| Crystal | Space group | Functional | Remark | Energy difference ΔE with respect to the Pmma ordered configuration [meV/atom] |
|---|---|---|---|---|
| zinc-blende SiGe | - | optB88-vdW | doubtful: it includes the strain energy of another functional's geometry | 10.73 |
| ZrNbN2 | Pmmn | DFT-PBE | doubtful: it includes the strain energy of another functional's geometry | -32.19 |